r²SCAN gives Os3U2Si5 (C2/c) a total magnetic moment per atom of 0.0 Bohr magnetons per atom. r²SCAN+U predicts that MoTl2NaF6 (Fm-3m) has a total magnetic moment per atom of 0.3 Bohr magnetons per atom. r²SCAN+U predicts that Cr2CuO6 (P-1) has a total magnetic moment per atom of 0.1 Bohr magnetons per atom. r²SCAN gives ZnNiCoTi (F-43m) a total magnetic moment per atom of 0.0 Bohr magnetons per atom. r²SCAN+U predicts that Bi2CoO6 (Pnnm) has a total magnetic moment per atom of 0.0 Bohr magnetons per atom. r²SCAN+U predicts that PuAg2KCl6 (R-3) has a total magnetic moment per atom of 0.5 Bohr magnetons per atom. r²SCAN+rVV10 gives MnNaCsSe3 (P21/m) a total magnetic moment per atom of 0.5 Bohr magnetons per atom. r²SCAN gives InLa4Si3 (Pmm2) a total magnetic moment per atom of 0.0 Bohr magnetons per atom. r²SCAN predicts that CoZr4Si (I422) has a total magnetic moment per atom of 0.0 Bohr magnetons per atom. r²SCAN gives Pt2Rh9Fe (P4/mmm) a total magnetic moment per atom of 0.3 Bohr magnetons per atom. r²SCAN+U+rVV10 predicts that V2TlCs3Cl9 (C2/m) has a total magnetic moment per atom of 0.0 Bohr magnetons per atom. r²SCAN gives Ru2NiLa6 (C2/m) a total magnetic moment per atom of 0.1 Bohr magnetons per atom.